Computed values

r²SCAN+rVV10 gives Ta4Os2NiPdSn4 (space group I-4) a formation energy of -0.26 eV/atom.

DFT (PBEsol) gives Y3In5 (space group Cmmm) a formation energy of -0.51 eV/atom.

GW (G0W0@r²SCAN) predicts that CsRb3Cd4O2S4 (space group P1) (in the CsRb3Cd4O2Se4 lattice) has a calculated smallest direct gap of 2.701 eV.

DFT-LDA predicts that Re2Pt2Se5Te3 (space group P3m1) (remark: doubtful) has a maximum site-projected spin moment of 1.017 Bohr magnetons.